{"compound": "Rh(hfac)(CO)2 adsorbed on Rh(211) precovered with 10.1 H per nm²", "system": "1.78 nm² cell, hfac: hexafluoroacetylacetonate", "method": "rev-vdW-DF2", "remark": "this method missed its lab check on clean surfaces; it binds differently on the clean surface", "change in adsorption energy relative to the clean surface (positive = weaker binding) [eV]": 0.94}
{"compound": "HCOOH on Ru(10-15) with 1.2 DMBD nm⁻² preadsorbed", "system": "1.69 nm² cell, dmbd: 2,3-dimethylbutadiene", "method": "optB88-vdW//rev-vdW-DF2", "remark": "the same calculation in rev-vdW-DF2 missed its lab check on clean surfaces; an adsorbed state may be short-lived; the clean surface's cell may differ in width", "change in adsorption energy relative to the clean surface (positive = weaker binding) [eV]": -0.04}
{"compound": "SiHCl₂ coadsorbed with a pre-existing Cp adlayer (1.9 per nm²) on Co/Si-terminated CoSi(100)", "system": "supercell area of 1.56 nm²", "method": "r2SCAN+rVV10//rev-vdW-DF2", "remark": "the same calculation in rev-vdW-DF2 missed its lab check on clean surfaces; the slab's lower magnetic state isn't used; the clean surface's cell may differ in width", "change in adsorption energy relative to the clean surface (positive = weaker binding) [eV]": -0.07}
{"compound": "HCHO* on Mo(110) with C5H5 preadsorbed at 2.3 nm⁻²", "system": "supercell area of 1.75 nm²", "method": "RPBE//rev-vdW-DF2", "remark": "the same calculation in rev-vdW-DF2 missed its lab check on clean surfaces; the clean surface's cell may differ in width", "change in adsorption energy relative to the clean surface (positive = weaker binding) [eV]": 0.24}